formula; symmetry; case; theory; remark; result
adsorbed atomic O on (211)-oriented rhodium precovered with 1.7 × 10¹⁴ EtCp ligands/cm²; -; slab area 1.78 × 10⁻¹⁴ cm² per cell; RPBE//rev-vdW-DF2; "the same calculation in rev-vdW-DF2 missed its lab check on clean surfaces; the clean surface's cell may differ in width"; ΔE_ads relative to the clean surface (positive = weaker adsorption) -0.19 eV
monoclinic HfO2; P21/c; Al on Hf's site next to Sn on Hf's site, in its lowest form at each charge; HSE06; not checked against measurements; "relaxation volume at charge -1, Fermi level at the top of the valence band -3.7 Å³; relaxation volume at charge -1, Fermi level at the bottom of the conduction band -3.8 Å³; dE_f/dε_∥ ((001) biaxial strain, tension positive, charge state -1, EF = E_VBM) 186 meV/%; strain derivative of the defect formation energy under uniaxial tension along [100], charge state -1, Fermi level at the VBM -5 meV/%"
pristine Ir(111) slab; -; band of the symmetric Si-C stretch of CH3 bonded to Si (one mode per cell) at the reacting site after the step SiMe3* → SiMe2* + Me* (earlier: SiMe3(NMe2) dissociates at its bond to NMe2), computational cell 1.0 nm² in area; GGA-PBEsol; "such values missed their lab check in r2SCAN+rVV10; the product may have lower forms"; vibrational frequency in the harmonic approximation 657 cm⁻¹
SiH2OC(CH3)(CHC(CH3)(O))* → acac* + SiH2* on Pt(111); -; acac: acetylacetonate; rev-vdW-DF2; not checked against measurements; ΔEr (each adsorbed species calculated separately) 0.49 eV